Calculated properties

r2SCAN+rVV10 predicts that the etch step Cl2(g) → Cl (on the site's neighbour Si and the site's own Sn) + Cl (on the site's own Sn), with the surface's Si-Sn (the named bond) parted (the first reaction of Cl2 near the Sn-Si back bond of (*Si)2SnCl2; once the site has reacted with 1 Cl2; Sn in place of the reacting Si atom) on Si(100)-(2×1), with one Cl on each dimer atom (1.18 nm² cell) (remark: includes the strain of a crowded layer) has a μ_⊥(TS) − μ_⊥(initial surface) per cell, positive toward the vacuum of 0.03 e Å, a Hirshfeld charge on the reacting Si atom at the transition state of 0.00 e, a Hirshfeld charge on the reacting Sn atom at the transition state of 0.28 e and an outward dipole moment of the cell with the products adsorbed, relative to the unreacted surface of -0.23 e Å.
r2SCAN+rVV10 predicts that the etch step *OH + *OH → *O + H2O(g) (H2O forming from OH and a neighbouring OH; once the site has reacted with 2 HCl) on clean (1-102) face of α-phase Al₂O₃ (simulation cell of 1.22 nm²) has a μ_⊥(TS) − μ_⊥(initial surface) per cell, positive toward the vacuum of -0.10 e Å, a top of the slab's occupied states relative to vacuum at the end of the step, with any evolved gas removed of -7.57 eV, a bottom of the slab's unoccupied states relative to vacuum at the end of the step, with any evolved gas removed of -3.84 eV and a Δμ per cell along the outward normal (final minus initial surface, any gaseous product removed) of -0.30 e Å.